Q: What does r²SCAN ΔSCF on r²SCAN+rVV10 geometries give for a surface Zr atom (bonded to 6 O, and to N of the adsorbate; 1.5 Å below the adsorbate-free surface's top heavy atom) beside the adsorbed product of the step O-Hf(NMe2)3* + H2O → O-Hf(NMe2)2(OH)* + HNMe2 (earlier: Hf(NMe2)4 binds at O-H and loses NMe2 as HNMe2) on hydroxylated m-ZrO2(-111) at a bridging OH coverage of 4.5 nm⁻² (coverage 0.75 × 10¹⁴ cm⁻²) (remark: its lab check passed, but had no case like this; its calibration, in a metal, may not carry over; the product may have lower forms; less sure for a transition metal in a compound)?
A: The BE(Zr 3d5/2) relative to E_vac of the surface prior to adsorption (single-line experimental calibration) is 186.03 eV.